Computed values

compound & space group & system & functional & result \\
\hline
SnPb$_7$S$_4$Se$_4$ & Cmmm, orthorhombic & -0.5% (100) biaxial strain & DFT (PBEsol) & distance from lead to the furthest atom in its first coordination sphere 3.016 angstrom; strain component in the direction normal to (100) 0.365 % \\
Au1 Cd2 Cu1 Pb2 & F222 & -3% uniaxial strain along [001] & DFT (PBE) & distance from lead to the furthest atom in its first coordination sphere 3.894 angstrom \\
CdPbSeTe & Amm2, orthorhombic & pressure: 2 GPa & DFT (PBEsol) & distance from lead to the furthest atom in its first coordination sphere 3.161 angstrom; volumetric strain -4.309 % \\
ScPb2NbO6 & Amm2 & - & DFT (PBE) & distance from lead to the furthest atom in its first coordination sphere 2.468 angstrom \\
lead zirconate titanate 50/50 (Pb$_2$ZrTiO$_6$) & Pmm2, orthorhombic & +1% (010) biaxial strain & DFT (PBEsol) & distance from lead to the furthest atom in its first coordination sphere 2.909 angstrom; strain component in the direction normal to (010) -0.693 % \\
O6 Pb2 S1 Se1 & Pm & -2% biaxial strain in the (010) plane & DFT (PBEsol) & distance from lead to the furthest atom in its first coordination sphere 3.016 angstrom; strain component in the direction normal to (010) 1.511 % \\
Cs2PbO3 & Cmcm & - & DFT (PBEsol) & distance from lead to the furthest atom in its first coordination sphere 2.196 angstrom \\
Pb3Sn2TiO9 & Pm & +0.8% biaxial strain in the (001) plane & DFT (PBEsol) & distance from lead to the furthest atom in its first coordination sphere 2.690 angstrom; strain component in the direction normal to (001) -0.671 % \\
lead(II) zirconate (PbZrO$_3$) & Cmcm, orthorhombic & uniaxial [100] strain of +2.4% & r2SCAN meta-GGA & distance from lead to the furthest atom in its first coordination sphere 2.727 angstrom; mean transverse normal strain -0.536 % \\